amorphous InGaZnO4, O atom (bonded to 3 In and 1 Ga; 3.37 Å from the defect) at an O vacancy holding one H (charge +1; as H on metal; the missing O was bonded to 3 In and 1 Ga; nearest metals In at 2.1 Å, In at 2.2 Å, Ga at 2.3 Å, In at 2.3 Å and Ga at 3.3 Å); r²SCAN (remark: not checked against measurements; a learned potential made the glass; without the cell's charged background, about 0.2 eV higher per unit of positive charge; with the core hole its sign may differ); ΔEB(O 1s, initial state) with respect to the pristine-film O average 0.54 eV; initial-state contribution to the O 1s binding energy shift, referenced to the same atom with no defect present 0.08 eV
HfF4 adsorbed on hydroxylated monoclinic ZrO2(-111), with 4.5 bridging OH per nm², coverage 0.75 per nm², intact; RPBE-D3//r2SCAN+rVV10 (remark: not checked against measurements; a bond of the surface opens); E_slab+ads − E_slab − E_ads,free -2.67 eV
the gas-phase reaction [Y(OH)3]2 → 2 Y(OH)3; r2SCAN-D4//PBE0-D3(BJ) (remark: not checked against measurements); enthalpy change of dissociation at 298 K 262.0 kJ/mol
gaseous WO2; PBE0-D3(BJ); molecular dipole 3.60 D; highest occupied molecular orbital energy -6.95 eV; calculated ΔE_HOMO-LUMO 3.68 eV; zero-point energy 14.7 kJ/mol; absolute entropy at 298 K and standard pressure 273 J/(mol K)